DFT results

Within RPBE, orthorhombic Mg<sub>4</sub>ZnO<sub>5</sub> [Immm] (remark: doubtful) is found to have a hole effective mass (harmonic mean over directions) of 2.198 m₀.